First-principles data

When C$_\text{Al}$ in gallium aluminum phosphide Ga$_3$AlP$_4$ in P-43m, no. 215 (chemically ordered alloy) is calculated with DFT-r2SCAN, the Q$_{Bader}$(C), q = +1 is -1.06 e, the Q$_{Bader}$(C), q = 0 is -1.41 e and the Q$_{Bader}$(C), q = -1 is -1.79 e.

When one impact of a neutral 25 eV Ar atom on aminated monoclinic HfO2(001), with 3.8 bridging NH2 and 3.8 bridging OH per nm² (incident along the normal, aimed at a point 0.1 Å from the highest Hf atom, on a line that passes 1.90 Å from H 1.2 Å above the top and 1.82 Å from N 0.4 Å above the top, slab at 0 K, depths below the host's highest atom, negative above it) is calculated with r2SCAN molecular dynamics (remark: one trajectory, not a mean), the slab kinetic energy at 37.6 fs is 8.50 eV, the slab kinetic energy at 46.6 fs is 9.11 eV, the slab kinetic energy at 55.6 fs is 7.34 eV, the slab kinetic energy at 64.6 fs is 5.93 eV, the slab kinetic energy at 73.6 fs is 4.85 eV and the slab kinetic energy at 82 fs is 4.55 eV.